Compound	Space group	Functional	Result
B8O	Cm	r2SCAN meta-GGA	boron 2p occupation number per atom 2.1; centroid of the occupied B 2p PDOS (E_VBM = 0) -4.50 eV; oxygen 2p occupation number per atom 4.6; centroid of the occupied O 2p PDOS (E_VBM = 0) -7.26 eV
Sc2Ni15Ir2	R-3m	r2SCAN meta-GGA	scandium 3d occupation number per atom 1.8; occupied Sc 3d band centre relative to E_F -2.45 eV; nickel 3d occupation number per atom 8.8; occupied Ni 3d band centre relative to E_F -2.21 eV; iridium 5d occupation number per atom 8.1; occupied Ir 5d band centre relative to E_F -3.60 eV
Fe2Co2Al7	C2/m	r2SCAN meta-GGA	iron 3d occupation number per atom 6.9; occupied Fe 3d band centre relative to E_F -2.50 eV; cobalt 3d occupation number per atom 8.0; occupied Co 3d band centre relative to E_F -2.06 eV; aluminum 3p occupation number per atom 2.3; occupied Al 3p band centre relative to E_F -4.21 eV
Zr6SnBi	Amm2	r2SCAN meta-GGA	bismuth 6s occupation number per atom 1.6; occupied Bi 6s band centre relative to E_F -11.90 eV; bismuth 6p occupation number per atom 3.5; occupied Bi 6p band centre relative to E_F -3.77 eV
Y3S2	R-3m	r2SCAN meta-GGA	yttrium 4d occupation number per atom 2.1; occupied Y 4d band centre relative to E_F -2.84 eV; sulfur 3p occupation number per atom 4.6; occupied S 3p band centre relative to E_F -5.43 eV
Sc4PtZnGa2	R-3m	r2SCAN meta-GGA	scandium 3d occupation number per atom 1.9; occupied Sc 3d band centre relative to E_F -2.21 eV; platinum 5d occupation number per atom 9.0; occupied Pt 5d band centre relative to E_F -3.87 eV; zinc 3d occupation number per atom 9.9; occupied Zn 3d band centre relative to E_F -7.52 eV
C8H11N7O5	P-1	r²SCAN+rVV10	nitrogen 2p occupation number per atom 2.9; centroid of the occupied N 2p PDOS (E_VBM = 0) -5.04 eV
Ag2Au3	P4/m	r2SCAN meta-GGA	silver 4d occupation number per atom 9.9; occupied Ag 4d band centre relative to E_F -4.62 eV; gold 5d occupation number per atom 9.8; occupied Au 5d band centre relative to E_F -4.32 eV
Ta2WFe	Fm-3m	r2SCAN meta-GGA	tantalum 5d occupation number per atom 4.0; occupied Ta 5d band centre relative to E_F -2.55 eV; tungsten 5d occupation number per atom 5.2; occupied W 5d band centre relative to E_F -2.30 eV; iron 3d occupation number per atom 6.8; occupied Fe 3d band centre relative to E_F -2.00 eV
K3Ce2EuO6	C2/m	r²SCAN+U	europium 5d occupation number per atom 1.0; occupied Eu 5d band centre relative to E_F -3.93 eV; europium 4f occupation number per atom 6.5; occupied Eu 4f band centre relative to E_F -0.74 eV; oxygen 2p occupation number per atom 4.9; occupied O 2p band centre relative to E_F -3.64 eV
Hf4Ti2C3Sb3	C2/c	r2SCAN meta-GGA	hafnium 5d occupation number per atom 3.1; titanium 3d occupation number per atom 2.8; occupied Ti 3d band centre relative to E_F -2.44 eV; carbon 2p occupation number per atom 3.4; occupied C 2p band centre relative to E_F -3.71 eV; antimony 5s occupation number per atom 1.6
CaMg2In5	I4/mmm	r2SCAN meta-GGA	indium 5s occupation number per atom 1.4; occupied In 5s band centre relative to E_F -5.16 eV; indium 5p occupation number per atom 2.4; occupied In 5p band centre relative to E_F -2.86 eV
Cs2TaBr4F2	C2/m	r²SCAN+rVV10	cesium 5p occupation number per atom 6.0; centroid of the occupied Cs 5p PDOS (E_VBM = 0) -8.67 eV; tantalum 5d occupation number per atom 2.9; centroid of the occupied Ta 5d PDOS (E_VBM = 0) -4.23 eV; bromine 4p occupation number per atom 5.5; centroid of the occupied Br 4p PDOS (E_VBM = 0) -3.45 eV
BaRu4Si4	P4_2/n	r2SCAN meta-GGA	barium 5p occupation number per atom 5.9; occupied Ba 5p band centre relative to E_F -13.46 eV; ruthenium 4d occupation number per atom 7.6; occupied Ru 4d band centre relative to E_F -2.87 eV; silicon 3p occupation number per atom 2.7; occupied Si 3p band centre relative to E_F -4.15 eV
Ti2ON2	P1	r2SCAN meta-GGA	titanium 3d occupation number per atom 2.1; centroid of the occupied Ti 3d PDOS (E_VBM = 0) -3.28 eV; oxygen 2p occupation number per atom 4.9; centroid of the occupied O 2p PDOS (E_VBM = 0) -4.09 eV; nitrogen 2p occupation number per atom 4.1; centroid of the occupied N 2p PDOS (E_VBM = 0) -2.53 eV
TaVP	Pnma	r2SCAN meta-GGA	tantalum 5d occupation number per atom 4.2; occupied Ta 5d band centre relative to E_F -3.42 eV; vanadium 3d occupation number per atom 4.1; occupied V 3d band centre relative to E_F -2.42 eV; phosphorus 3p occupation number per atom 3.6; occupied P 3p band centre relative to E_F -5.69 eV